PET-OMat-S (machine-learned potential) run on (11-20)-oriented PbSnSTe surface in R3m, rhombohedral, 8.8 Å slab finished: surface formation energy = 0.17 J/m2
SevenNet-l3i5 (machine-learned potential) run on B1 hafnium nitride, O-on-N substitution (O_N), sublattice concentration 1/27 finished: substitution energy E_sub = -1.16 eV
PBE+D3(BJ) run on ordered GeS1.75Se0.25 in P3m1, trigonal finished: unit-cell edge length a = 3.430 Å, lattice parameter c = 23.14 Å
SevenNet-l3i5 (machine-learned potential) run on ScHf4AlN2 in P-6m2 finished: formation enthalpy = -1.03 eV/atom
PET-OMat-S (machine-learned potential) run on AlGa3Sb4 in P-43m finished: polycrystalline shear wave velocity = 2.465 km s⁻¹, Θ_D (elastic) = 261.5 K
PBE+rVV10L run on PdNi5, (100) film, t_film ≈ 8 Å, surface ∥ parent {110}_cubic, outermost Ni → Pt finished: workfunction = 5.47 eV
PBE+D3(BJ) run on MoSTe in P-3m1 finished: calculated HOMO-LUMO energy gap ΔE_HL = 0.000 eV
PET-OMat-S (machine-learned potential) run on HfZrSSe3 in C2/m, monoclinic (remark: doubtful: it includes the strain energy of another functional's geometry) finished: formation enthalpy = -1.40 eV/atom
DFT-PBEsol run on (001)-oriented Li2AgSn2 surface in I41/amd, tetragonal, 14.9 Å slab finished: surface formation energy = 1.09 J/m2
DFT-PBE run on LiCuO in C2/m, monoclinic, neutral O-site vacancy (V_O) (next to 3 Cu and 1 Li), 24-atom supercell finished: mean outward NN displacement Δr around the defect = -0.191 Å, maximum host-atom displacement = 0.392 Å
DFT-r2SCAN run on Bi5SbSe9, sheet finished: formation enthalpy = -0.39 eV/atom
DFT-PBE run on VSnSe4 in P2/m, monoclinic, sheet, 1 layer thick finished: workfunction = 5.49 eV
PET-MAD-S 1.6 (machine-learned potential) run on In4B2P3As3 in Cm, monoclinic finished: formation enthalpy = -0.13 eV/atom
DFT-PBEsol run on CdZn2S2Se in Imm2 finished: unit-cell edge length a = 3.928 Å, unit-cell edge length b = 3.958 Å, lattice parameter c = 16.97 Å, density = 4.861 g cm⁻³, ⟨d_NN⟩ = 2.385 Å, shortest interatomic distance = 2.339 Å
DFT (LDA) run on Ge2As2Te5 in P-3m1, trigonal, neutral Te-site vacancy (V_Te) (next to 3 As), vs. pure elements, 36 atoms/cell (remark: doubtful: it includes the strain energy of another functional's geometry) finished: energy of formation = 1.90 eV
DFT-PBEsol run on Ti2GaAs3 in P-6m2, hexagonal, neutral Ti antisite on the Ga site (Ti_Ga), 24-atom supercell finished: density of states within about 0.4 eV of the Fermi energy = 0.709 states/eV per atom
DFT-PBEsol run on Fe2PtNi9 in Cmmm, orthorhombic finished: volume = 11.0 A^3/atom
PET-OMat-S (machine-learned potential) run on CeTe3 in Cmcm (remark: doubtful: it includes the strain energy of another functional's geometry) finished: formation enthalpy = -0.96 eV/atom
PBE0@PBE run on (100)-oriented BaCdAsF surface in P4/nmm, tetragonal, 6.6 Å slab finished: calculated electronic band gap = 1.97 eV
r²SCAN+rVV10 run on alpha-Sr2VO4 finished: net magnetization = 0.14 Bohr magnetons per atom
SevenNet-0 (machine-learned potential) run on GaAlP2 in P-4m2 finished: volume = 20.9 A^3/atom
DFT-PBE run on Eu3LuHg2Cd2 in P-4m2, tetragonal finished: highest spin magnetic moment among all atomic sites = 6.617 μB, ΔE_mix vs. Fm-3m Eu2HgCd and Fm-3m Lu2HgCd = 14.60 meV per atom
rSCAN run on Hf2CSn MAX phase in P63/mmc, N substituting for C, 12.5% N finished: density of states within about 0.4 eV of the Fermi energy = 0.335 states/eV per atom
HSE06@PBE run on SnSiO4 in C2221, (110) surface, 15.3 Å film finished: ionization potential = 9.65 eV